Simulation summary

compound & space group & theory & C$_{11}$ [GPa] & C$_{12}$ [GPa] & C$_{13}$ [GPa] & C$_{33}$ [GPa] & C$_{44}$ [GPa] \\
\hline
ScTa$_{3}$Zr$_{2}$ & P-62m & PET-OMat-S (machine-learned potential) & 94.71 & 187.8 & 82.82 & 209.6 & 21.64 \\